DFT results

| Crystal | Symmetry | System | Functional | Result |
|---|---|---|---|---|
| Rb2Pt3S4 | Fmmm | - | r²SCAN | hole mass (harmonic mean over directions) 0.991 m_e |
| calcium silver chloride (CaAgCl6) | R-3m | - | DFT-LDA | volume 26 Å³/atom |
| Cu2InAlSSe3 | P1 | - | HSE | volume 22 Å³/atom |
| Na3ScF6 | Fm-3m | - | HSE | calculated band gap 7.7 eV |
| Hf5 S2 Se6 Te2 | P3m1 | (0001) plane strained biaxially by -1.2% | DFT-LDA | calculated band gap 0.0 eV |
| hafnium germanide (Hf2Ge) | I4/mcm | (110) plane strained biaxially by -0.8% | HSE | volume 19 Å³/atom |
| rubidium titanium tungsten nitride (Rb2TiWN4) | I-4 | (001) plane strained biaxially by +1% | HSE | calculated band gap 2.7 eV |
| scandium silver hafnium selenide (ScAgHfSe4) | Imma | - | GGA-PBEsol | volume 24 Å³/atom |